HSE run on triclinic Sn₆GaCa₇KTe₇O₄₂ (space group P1, No. 1) finished: calculated band gap = 4.50 eV
r²SCAN+rVV10 run on trigonal ZrIn₂Se₂ (space group P3̄m1, No. 164) finished: density = 6.24 g/cm³, energy above competing phases = 114 meV/atom, cohesive energy = 4.16 eV/atom, states at Fermi level = 0.63 per eV per atom